r2SCAN gives orthorhombic caesium hydroxide (Cmc2_1, #36) a D_calc of 4.48 g/cm³, a decomposition energy ΔEd (compound minus competing phases) of -166 meV/atom and an atomization energy per atom of 3.36 eV atom⁻¹. HSE06+D3 gives PtGeS3 (Pmma) a formation energy from the elements of -0.45 eV atom⁻¹. the Bethe-Salpeter equation (on r²SCAN's bands) gives rhombohedral GeLi2O6W (R3, #146) (gap: G0W0) a lowest singlet exciton binding energy from the Bethe–Salpeter equation of 0.938 eV, an energy separation from S1 to the first bright excitonic state of 0.000 meV, an energy spacing from the lowest singlet exciton (S1) to the first nondark one of 0.000 meV, a total oscillator strength of the first bright excitonic transition of 0.61 per nm³, an oscillator strength of the first bright exciton along its strongest polarization direction of 0.9 per nm³ and a ΔEST of 347.5 meV. r2SCAN gives Dy3WO6(BO3) (P63) (remark: 4f moments left out) a magnetic moment of 0.00 μB per atom. linear response in PBEsol predicts that hexagonal Bi2IrZr6 (P-62m, #189) has an electron-phonon interaction constant λ of 0.45. r2SCAN predicts that tetragonal As2BiKMg4 (P4/mmm, #123) has a magnetic moment of 0.00 μB per atom. r2SCAN predicts that tetragonal Ca2N2Zn (I4/mmm, #139) has a low-frequency dielectric constant of 14.0. r2SCAN predicts that tetragonal Ga3La5 (I4/mcm, #140) has a D_calc of 6.27 g/cm³, a decomposition energy ΔEd (compound minus competing phases) of 17 meV/atom, an atomization energy per atom of 4.06 eV atom⁻¹ and an electronic density of states at the Fermi level N(EF) of 0.91 per eV per atom.